Compound; System; Theory; Remark; Average out-of-plane polar cation–anion displacement in the bulk [angstrom]
shorted thin-film capacitor of wurtzite-structured Al₀.₆₇Sc₀.₃₃N(0001) with Ti-terminated TiC(111) as top and bottom electrodes; ferroelectric: 8 cation layers, single domain, ordering: zigzag minority-cation chains, electrodes: rock-salt TiC strained to the ferroelectric, interfaces: abrupt; r2SCAN+rVV10; not checked against measurements; 0.50
shorted capacitor of wurtzite Al0.67Sc0.33N (0001) on Ti-ended TiN(111) and under Ru(0001); 8 cation planes thick, ordered alloy with zigzag chains of the rarer cation, rock-salt TiN and hcp Ru strained to fit the film, abrupt single-domain model, polarized toward the top interface; r2SCAN+rVV10; not checked against measurements; 0.50
ferroelectric orthorhombic (Pca2_1) Hf₀.₅Zr₀.₅O₂(001) sandwiched between short-circuited Mo(001) electrodes; 8-cation-layer monodomain ordered-alloy film, abrupt interfaces, body-centered cubic molybdenum strained to match, cubic fluorite as the polarization reference; r2SCAN+rVV10; not checked against measurements; 0.29
polar tetragonal (P4mm) PbTiO₃(001) slab between the (001) faces of two short-circuited platinum electrodes; 17 cation planes thick, ending in PbO, fcc Pt strained to fit the film, single domain, with Ba in place of all the outermost cations at its top interface, polarized away from the top interface; r2SCAN+rVV10; not checked against measurements; 0.41
w-Al₀.₆₇Sc₀.₃₃N(0001) capacitor with SrO-terminated SrRuO₃(001) electrodes under short-circuit boundary conditions; 8 cation planes thick, ordered alloy with zigzag chains of the rarer cation, cubic perovskite SrRuO3 strained to fit the film, abrupt single-domain model, polarity named as it started; r2SCAN+rVV10; not checked against measurements; 0.50
a shorted capacitor of wurtzite AlN (0001) between SrO-ended SrMoO3(001) electrodes; 8 cation planes thick, cubic perovskite SrMoO3 strained to fit the film, single domain; r2SCAN+rVV10; not checked against measurements; 0.59
CoSi₂(111)/Pca2_1-HfO₂(111)/CoSi₂(111) junction in short circuit with Si termination of both electrodes; ferroelectric: 6 cation layers, single domain, electrodes: fluorite-type CoSi₂ strained to the ferroelectric, interfaces: abrupt, polarization reference: cubic fluorite; r2SCAN+rVV10; not checked against measurements; 0.17
a shorted capacitor of wurtzite Al0.67Sc0.33N (0001) between Pt(111) electrodes; 8 cation planes thick, ordered alloy with zigzag chains of the rarer cation, fcc Pt strained to fit the film, abrupt single-domain model, with 2/3 N added for each outermost cation at its top interface, polarized away from the top interface; r2SCAN+rVV10; not checked against measurements; 0.50
a shorted capacitor of wurtzite Ga0.67Sc0.33N (0001) between Ta-ended TaN(111) electrodes; 8 cation planes thick, ordered alloy with zigzag chains of the rarer cation, rock-salt TaN strained to fit the film, single domain; r2SCAN+rVV10; not checked against measurements; 0.58
a shorted capacitor of polar (Pca21) ZrO2 (001) between NiO2-ended LaNiO3(001) electrodes; 8 cation planes thick, cubic perovskite LaNiO3 strained to fit the film, abrupt single-domain model, polarization counted from cubic fluorite; r2SCAN+rVV10; not checked against measurements; 0.29
polar tetragonal (P4mm) KNbO₃(001) slab between the (001) faces of two short-circuited aluminum electrodes; 17 cation planes thick, ending in KO, fcc Al strained to fit the film, abrupt single-domain model; r2SCAN+rVV10; not checked against measurements; 0.14
ferroelectric orthorhombic (Pca2_1) Hf₀.₅Zr₀.₅O₂(001) sandwiched between short-circuited W(001) electrodes; 8-cation-layer monodomain ordered-alloy film, abrupt interfaces, body-centered cubic tungsten strained to match, cubic fluorite as the polarization reference; r2SCAN+rVV10; not checked against measurements; 0.29
Hf(0001)/w-GaN(0001)/Hf(0001) junction in short circuit; 8 cation planes thick, hcp Hf strained to fit the film, single domain; r2SCAN+rVV10; not checked against measurements; 0.64
orthorhombic (Pca2_1) ZrO₂(001) ferroelectric capacitor with N-terminated MoN(0001) electrodes at zero bias; 8 cation layers thick, NiAs-type MoN strained to match the film, abrupt interfaces, single domain, polarization referenced to cubic fluorite; r2SCAN+rVV10; not checked against measurements; 0.29
w-AlN(0001) capacitor with SrO-terminated SrVO₃(001) electrodes under short-circuit boundary conditions; 8 cation planes thick, cubic perovskite SrVO3 strained to fit the film, single domain; r2SCAN+rVV10; not checked against measurements; 0.59
short-circuited capacitor of tetragonal P4mm PbZr₀.₅Ti₀.₅O₃(001) with O-terminated RuO₂(101) electrodes; 11 cation planes thick, ending in PbO, ordered alloy, rutile RuO2 strained to fit the film, single domain; r2SCAN+rVV10; not checked against measurements; 0.42
orthorhombic (Pca2_1) Hf₀.₅Zr₀.₅O₂(001) ferroelectric capacitor with Ti-terminated TiN(111) electrodes at zero bias; abrupt monodomain MFM stack, ordered alloy of 6 cation layers, rs-TiN strained to the ferroelectric's lattice, P with respect to cubic fluorite; r2SCAN+rVV10; "not checked against measurements; the film became distorted at an interface"; 0.29
CoSi₂(001)/Pca2_1-Hf₀.₅Zr₀.₅O₂(001)/CoSi₂(001) junction in short circuit with Si termination of both electrodes; thickness 8 cation planes, ordered alloy, CoSi₂ (fluorite structure) strained to the film, abrupt single-domain model, P relative to cubic fluorite; r2SCAN+rVV10; not checked against measurements; 0.29
MFM capacitor at V = 0 (film: Pca21 Hf₀.₅Zr₀.₅O₂ (001), both electrodes: Pt (111)); 8-cation-plane slab with ordered cations, fcc Pt epitaxially strained to the slab, atomically abrupt contacts, no domain walls, zero of polarization at cubic fluorite; r2SCAN+rVV10; not checked against measurements; 0.29